DFT results

Compound; Case; Theory; Result
gaseous SeH(NH2); name: amidohydridoselenium; ωB97M-V//ωB97X-D3(BJ); "Se 4p share of the extra electron's orbital in the fragmented anion 98 %; root-mean-square radius of the extra electron's orbital in the fragmented anion 1.5 Å"
gaseous SeCl(NHMe); name: chloro(methylamido)selenium; ωB97M-V//ωB97X-D3(BJ); "Se 4p share of the extra electron's orbital in the fragmented anion 72 %; N 2p share of the extra electron's orbital in the fragmented anion 25 %; root-mean-square radius of the extra electron's orbital in the fragmented anion 1.6 Å"